{"formula": "α-cristobalite SiO2(101) with 4.9 single silanols per nm²", "case": "reaction O-Sb(NMe2)2* + H → O-Sb(NMe2)(NMeCH2)* + H2 (hydrogen abstraction by a radical; following O-H* + Sb(NMe2)3 → O-Sb(NMe2)2* + HNMe2; the grafted Sb is bonded to one O of the surface), 1.63 nm² cell", "xc": "HSE06-D3(BJ)//r2SCAN+rVV10", "remark": "not checked against measurements", "activation barrier from the adsorbed state [eV]": 0.03, "ΔE_TS with reactants at infinite separation as reference [eV]": 0.09, "ΔE‡_rev (referenced to an intermediate) [eV]": 0.61, "energetic span δE, max(E_j − E_i) with state j after state i, desorption included [eV]": 0.09}